Simulation summary

- CaYPt2 (P4/mmm), +0.75% uniaxial strain along [001]: r2SCAN cell volume per atom 21.2 Å3/atom